Simulation summary

Crystal; Symmetry; Case; Method; Remark; Result
Fe (iron); Im3̄m; (110) facet, 15.8 Å slab model cleaved across an interlayer gap of 1.97 Å, relaxed with (1×1) periodicity, Fe atom nearest the vacuum; DFT (PBEsol); -; "outward displacement from the bulk site -0.01 Å; lateral displacement from the bulk site 0.00 Å; Bader charge -0.02 e; shortest Fe-Fe distance 2.412 Å; atomic magnetic moment 2.42 μB"
an isolated pair of neutral Al and Ge atoms; -; lowest electronic state found, head-on collision, by centre-of-mass energy; scalar-relativistic r2SCAN; not checked against measurements; "distance of closest approach (at 1000 eV) 0.4675 Å; distance of closest approach (at 3000 eV) 0.3106 Å"
vacancy–hydrogen complex with two H in one V_O in low-density amorphous InGaZnO₄ (5.53 g/cm³); -; site-averaged; HSE06 + transition-state theory with r2SCAN prefactors; "a learned potential made the glass; not checked against measurements"; "log10 of the lowest-barrier hop's rate per second (charge 0, from two H on metals to one H on metal and a hydroxyl, at 100 °C) -7.2; log10 of the lowest-barrier hop's rate per second (charge 0, from two H on metals to one H on metal and a hydroxyl, at 250 °C) -1.4; log10 of the lowest-barrier hop's rate per second (charge 0, from two H on metals to one H on metal and a hydroxyl, at 400 °C) 1.9"
a free-standing (100) film of 8 cation layers cut from tetragonal (P42/nmc) HfO2; -; indexed on a 3.6 × 3.6 × 5.2 Å cell, with 3 HCl taken up on each face per 37 Å² cell; LDA on r2SCAN+rVV10 geometries; "not checked against measurements; rough, as the bare film leaves this phase"; energy change from the bare film (per HCl taken up, negative if favorable) -1.650 eV